We ran transition-state theory on optB88-vdW//r2SCAN+rVV10 on the reaction MoOF3* + H2 → MoHOF2* + HF on a-Si3N4 with chemisorbed MoOF3 (NH2: 4.3 nm⁻², NH: 4.3 nm⁻², formed via N-H* + MoOF4 → N-MoOF3* + HF) (1.16 nm² supercell, gas pressure 10 Pa) (remark: not checked against measurements; its edge-sharing tetrahedra may be unusually reactive; one patch of a glass that a learned potential made; the slab has a lower form; with estimated vibrations) and found that its E_a,des of the gaseous product at 250 °C (Arrhenius) is 0.46 eV and its log10(k_des/s⁻¹) of the gaseous product at 250 °C is 11.7.
When the reaction C2H5O* + H2 → EtOH + H* at a full inhibitor layer of ethanol (bound by EtOH + OH* → C2H5O* + H2O; 3.4 per nm²) on amorphous SiO2 surface with an OH density of 4.1 nm⁻² (1.45 nm² supercell, gas pressure 10 Pa) is calculated with transition-state theory on r2SCAN+rVV10 (remark: this method missed its lab check on layers' densities and losses; one patch of a glass that a learned potential made; the slab has a lower form), the E_a,des of the gaseous product at 250 °C (Arrhenius) is 0.36 eV, the log10(A_des / s⁻¹) for the gaseous product at 250 °C is 16.0 and the log10(k_des/s⁻¹) of the gaseous product at 250 °C is 12.5.
When the reaction [C4H10O3P]* + Ru(tmm)(CO)3 → [C4H10O3P]Ru(tmm)(CO)2* + CO (Ru(tmm)(CO)3 = tricarbonyl(trimethylenemethane)ruthenium) at a full inhibitor layer of butylphosphonic acid (bound by BuPO3H2 + OH* → PC4H10O3* + H2O; 3.3 per nm²), less one molecule per cell, on amorphous HfO2 with 6.7 OH per nm² (1.19 nm² cell, gas at 10 Pa) is calculated with transition-state theory on HSE06-D3(BJ)//r2SCAN+rVV10 (remark: not checked against measurements; one patch of a glass that a learned potential made; the separated products may be too high; with estimated vibrations), the E_a,des of the gaseous product at 250 °C (Arrhenius) is 0.11 eV and the log10(k_des/s⁻¹) of the gaseous product at 250 °C is 12.9.
When the reaction [C6H6N]* + MoO2Cl2 → Cl* + [C6H6N]MoO2Cl at a full inhibitor layer of aniline (bound by aniline + OH* → C6H6N* + H2O; 2.7 per nm²), less one molecule per cell, on amorphous TiO2 surface with an OH density of 4.1 nm⁻² (1.46 nm² supercell, gas pressure 10 Pa) is calculated with transition-state theory on optB88-vdW//r2SCAN+rVV10 (remark: not checked against measurements; one patch of a glass that a learned potential made; the separated products may be too high; with estimated vibrations), the E_a,des of the gaseous product at 400 °C (Arrhenius) is 1.12 eV and the log10(k_des/s⁻¹) of the gaseous product at 400 °C is 10.5.
We ran transition-state theory on HSE06-D3(BJ)//r2SCAN+rVV10 on the reaction C5H7O2* + H2 → Hacac + H* at a full inhibitor layer of acetylacetone (enol) (bound by Hacac + OH* → C5H7O2* + H2O; 2.8 per nm²) on Cu2O(100) with 5.6×10¹⁴ cm⁻² bridging OH (copper native oxide model) (1.43 nm² supercell, gas pressure 10 Pa) (remark: r2SCAN+rVV10 missed its lab check on layers' densities and losses) and found that its E_a,des of the gaseous product at 250 °C (Arrhenius) is 0.52 eV and its log10(k_des/s⁻¹) of the gaseous product at 250 °C is 12.6.
We ran transition-state theory on optB88-vdW//r2SCAN+rVV10 on the reaction O-H* + Si(nPr)(OMe)3 → O-Si(nPr)(OMe)2* + MeOH (Si(nPr)(OMe)3 = trimethoxy(propyl)silane) on TiN(111), with a full layer of O in the places of the next N, and H on one O in three (0.93 nm² cell, gas at 10 Pa) (remark: not checked against measurements) and found that its E_a,des of the gaseous product at 250 °C (Arrhenius) is 0.57 eV and its log10(k_des/s⁻¹) of the gaseous product at 250 °C is 10.0.
We ran transition-state theory on rev-vdW-DF2//r2SCAN+rVV10 on the reaction O-H* + WF6 → O-WF5* + HF on amorphous Al2O3 with 7.2 OH per nm² (1.11 nm² cell, gas at 10 Pa) (remark: not checked against measurements; one patch of a glass that a learned potential made; other bonds change too; the slab has a lower form) and found that its E_a,des of the gaseous product at 250 °C (Arrhenius) is 0.62 eV and its log10(k_des/s⁻¹) of the gaseous product at 250 °C is 9.9.
We ran transition-state theory on r2SCAN+rVV10 on the reaction MoO2Cl* + H2 → MoHO2* + HCl on amorphous WO3 with 4.1 OH per nm² (a model of tungsten's native oxide), carrying the product of O-H* + MoO2Cl2 → O-MoO2Cl* + HCl (1.46 nm² supercell, gas pressure 10 Pa) (remark: not checked against measurements; one patch of a glass that a learned potential made; the precursor's own reaction is doubtful) and found that its E_a,des of the gaseous product at 250 °C (Arrhenius) is 0.25 eV, its log10(A_des / s⁻¹) for the gaseous product at 250 °C is 14.5 and its log10(k_des/s⁻¹) of the gaseous product at 250 °C is 12.1.
When the reaction [C4H9S]* + Ru(tmm)(CO)3 → [C4H9S]Ru(tmm)(CO)2* + CO (Ru(tmm)(CO)3 = tricarbonyl(trimethylenemethane)ruthenium) at a full inhibitor layer of butanethiol (bound by BuSH → C4H9S* + ½ H2; 6.1 per nm²), less one molecule per cell, on bare (111) face of copper (1.48 nm² supercell, gas pressure 10 Pa) is calculated with transition-state theory on rev-vdW-DF2//r2SCAN+rVV10 (remark: not checked against measurements; with estimated vibrations), the E_a,des of the gaseous product at 250 °C (Arrhenius) is 0.47 eV and the log10(k_des/s⁻¹) of the gaseous product at 250 °C is 9.5.
We ran transition-state theory on r2SCAN+rVV10 on the reaction AcOH* → AcOH at a full inhibitor layer of acetic acid (bound by AcOH + OH* → C2H3O2* + H2O; 3.9 per nm²) on amorphous Ta2O5 surface with an OH density of 4.7 nm⁻² (1.27 nm² supercell) (remark: this method missed its lab check on layers' densities and losses; one patch of a glass that a learned potential made; the slab has a lower form; with estimated vibrations) and found that its E_a,des of the gaseous product at 250 °C (Arrhenius) is 0.47 eV, its log10(A_des / s⁻¹) for the gaseous product at 250 °C is 16.3 and its log10(k_des/s⁻¹) of the gaseous product at 250 °C is 11.8.
When the reaction Ru(EtCp)* + H2 → RuH* + EtCpH on AlN(0001), with NH2 on three in four of the top Al atoms and NH3 on the rest, carrying the product of N-H* + Ru(EtCp)2 → N-Ru(EtCp)* + EtCpH (1.00 nm² cell, gas at 10 Pa) is calculated with transition-state theory on HSE06-D3(BJ)//r2SCAN+rVV10 (remark: not checked against measurements; a structure isn't fully relaxed; the polar slab has an unscreened field; the precursor's own reaction is doubtful; the reference surface relaxed to a lower form), the E_a,des of the gaseous product at 250 °C (Arrhenius) is 2.10 eV and the log10(k_des/s⁻¹) of the gaseous product at 250 °C is -1.3.